Zn2InGa2As3Te2 (space group Imm2)
functional: r²SCAN+rVV10
net magnetic moment: 0.0 μB per atom

LiCa3NiO6 (space group R-3c)
functional: r²SCAN
remark: the magnetic order is undecided
net magnetic moment: 0.1 μB per atom

Mn3Pt4Al (space group I4/mmm)
functional: r²SCAN
net magnetic moment: 0.0 μB per atom

La4Ti3O12 (space group P-3)
functional: r²SCAN
net magnetic moment: 0.0 μB per atom

Cs2Y3BO4N2 (space group R-3m)
functional: r²SCAN0
net magnetic moment: 0.0 μB per atom

AgGePH3I2Br (space group Cc)
functional: HSE
net magnetic moment: 0.0 μB per atom

Tl2Pb2Te3 (space group R-3m)
functional: r²SCAN
net magnetic moment: 0.0 μB per atom

Ni4AgBi5 (space group Cmcm)
functional: rev-vdW-DF2
net magnetic moment: 0.0 μB per atom

HgZn6O7 (space group P63)
functional: HSE
net magnetic moment: 0.0 μB per atom

La3AgSnS7 (space group P6_3)
functional: r²SCAN+rVV10
net magnetic moment: 0.0 μB per atom

Sr4PdSe3 (space group Pm-3m)
functional: r²SCAN+rVV10
net magnetic moment: 0.0 μB per atom

BeCdGe2As4 (space group I-4)
functional: HSE
net magnetic moment: 0.0 μB per atom

Co5Ga2C (space group Cmmm)
functional: r²SCAN
remark: the magnetic order is undecided
net magnetic moment: 0.2 μB per atom

Hf8Al2Bi2N5 (space group P-3m1)
functional: r²SCAN
net magnetic moment: 0.0 μB per atom

Pb3TiO8 (space group P2/c)
functional: r²SCAN+rVV10
net magnetic moment: 0.0 μB per atom

Zr6Hg6C5 (space group P-3m1)
functional: r²SCAN
net magnetic moment: 0.0 μB per atom

Ca2AgReO6 (space group P2_1/c)
functional: r²SCAN
net magnetic moment: 0.0 μB per atom

Y17FeMo6O36 (space group P1)
functional: r²SCAN+U
remark: the magnetic order is undecided
net magnetic moment: 0.0 μB per atom

Ta8Mo4AsS23 (space group Cm)
functional: r²SCAN
net magnetic moment: 0.0 μB per atom

Na2Pb2(SO4)3 (space group I2_13)
functional: r²SCAN
net magnetic moment: 0.0 μB per atom

LaAgAlTaO6 (space group F-43m)
functional: HSE
net magnetic moment: 0.0 μB per atom

GaAl4Se4S4 (space group F-43m)
functional: r²SCAN+rVV10
net magnetic moment: 0.0 μB per atom

CsSc8Te10 (space group P-3)
functional: r²SCAN
remark: the magnetic order is undecided
net magnetic moment: 0.0 μB per atom

CaFe2Ni3 (space group P6/mmm)
functional: r²SCAN
net magnetic moment: 1.2 μB per atom

Ag3Mg2O2(AsO4) (space group Cm)
functional: r²SCAN
net magnetic moment: 0.0 μB per atom

Sn2ClF5 (space group P1)
functional: r²SCAN+rVV10
net magnetic moment: 0.0 μB per atom

Fe3CoB4 (space group Pmm2)
functional: r²SCAN
net magnetic moment: 0.3 μB per atom

LiNb6O12 (space group C2/c)
functional: r²SCANh
remark: the magnetic order is undecided
net magnetic moment: 0.0 μB per atom

wurtzite Ge0.5Si0.5 (space group P6_3mc)
functional: HSE
net magnetic moment: 0.0 μB per atom

Ga3SnRu4(BO3)8 (space group P-1)
functional: r²SCAN
remark: the magnetic order is undecided
net magnetic moment: 0.1 μB per atom

2H-AuAlO2
functional: r²SCAN+rVV10
net magnetic moment: 0.0 μB per atom

Hf5Sn7O24 (space group Pmmm)
functional: r²SCAN+rVV10
net magnetic moment: 0.0 μB per atom